First-principles data

r²SCAN+D3(BJ) predicts that the (100) facet of Zn5S4Te [I-4, No. 82] (4.3 Å film) has a VBM depth below vacuum of 5.98 eV.
PET-OMat-S+D3(BJ) (machine-learned potential) gives Mg6Cd15Sb2Te19 [P1, No. 1] (far pair) a pairwise interaction energy ΔE_int (positive = repulsive) of 0.631 eV.
HSE12s gives the (0001) facet of 1T-Li2NiO2 (4.9 Å film) a maximum site-projected spin moment of 1.749 μ_B.
r²SCAN+rVV10 predicts that the (100) facet of Mg4RhNi intermetallic [I422, No. 97] (9.3 Å film) has an E_surf of 1.60 J m⁻².
r²SCAN+rVV10 predicts that NbCr2Se6 (niobium chromium selenide) [C2/m, No. 12] has a DOS near EF (about ±0.4 eV) of 0.359 states/eV per atom, a spin polarization near the Fermi level of 43.03 % and a maximum site-projected spin moment of 2.961 μ_B.
DFT (r2SCAN) gives Ni3Cu2Ga intermetallic [P-3m1, No. 164] an average volume per atom of 11.2 Å³/atom.
hybrid DFT (HSE06) predicts that Li3Hg2In3Se6S2 [P1] has a ΘD (elastic) of 198.1 K.
DFT (r2SCAN) gives the (10-10) facet of Ca2YGa6 intermetallic [P6/mmm, No. 191] (19.0 Å film) a work function Φ of 4.14 eV.